DFT results

[r²SCAN] Ga-Zn-O in the amorphous phase (Ga:Zn at. ratio 1:1), O atom (bonded to 1 Ga and 3 Zn; 2.75 Å from the defect) at interstitial H (charge -1; as H on metal; nearest metals Zn at 1.7 Å, Zn at 1.7 Å, Ga at 2.6 Å, Ga at 3.0 Å and Zn at 3.4 Å) (remark: not checked against measurements; a learned potential made the glass; the structure isn't a minimum in HSE06; usually not the lowest form at this charge; without the cell's charged background, about 0.2 eV higher per unit of positive charge; with the core hole its sign may differ): initial-state O 1s binding energy relative to the average for oxygen in the defect-free film = -0.09 eV, defect-induced initial-state shift in the O 1s binding energy of the same atom = -0.28 eV
[r²SCAN] amorphous multicomponent oxide with In, Ga and Zn cations in a mole ratio of 1:4:1, O atom (bonded to 3 Ga; 3.25 Å from the defect) at an O vacancy with one H 2.0 Å away (charge -1; as H on metal; the missing O was bonded to 1 In and 2 Ga; the metals nearest to the vacant site are Ga at 1.5 Å, In at 1.6 Å, Ga at 2.3 Å, Ga at 3.3 Å and Zn at 3.6 Å) (remark: not checked against measurements; a learned potential made the glass; metals trap two of the electrons, and in HSE06 such forms are almost never as stable as charge +1; without the cell's charged background, about 0.2 eV higher per unit of positive charge; with the core hole its sign may differ): initial-state O 1s binding energy relative to the average for oxygen in the defect-free film = -0.28 eV, defect-induced initial-state shift in the O 1s binding energy of the same atom = 0.03 eV
[r²SCAN] In-Zn-O in the amorphous phase (In:Zn at. ratio 1:1), O atom (bonded to 4 In; 3.15 Å from the defect) at interstitial H (charge -1; as H on metal; nearest metals In at 1.9 Å, In at 2.0 Å, In at 2.6 Å, In at 3.2 Å and In at 3.5 Å) (remark: not checked against measurements; a learned potential made the glass; usually not the lowest form at this charge; without the cell's charged background, about 0.2 eV higher per unit of positive charge; with the core hole its sign may differ): initial-state O 1s binding energy relative to the average for oxygen in the defect-free film = -0.23 eV, defect-induced initial-state shift in the O 1s binding energy of the same atom = -0.05 eV
[r²SCAN] Ga-Zn-O in the amorphous phase (Ga:Zn at. ratio 1:5), O atom (bonded to 1 Ga and 2 Zn; to 1 Ga and 3 Zn without the defect; 3.72 Å from the defect) at interstitial H (charge +1; as a hydroxyl; nearest metals Zn at 2.3 Å, Zn at 2.3 Å, Zn at 2.4 Å, Zn at 2.6 Å and Zn at 2.9 Å) (remark: not checked against measurements; a learned potential made the glass; without the cell's charged background, about 0.2 eV higher per unit of positive charge; with the core hole its sign may differ): initial-state O 1s binding energy relative to the average for oxygen in the defect-free film = -0.22 eV, defect-induced initial-state shift in the O 1s binding energy of the same atom = -0.09 eV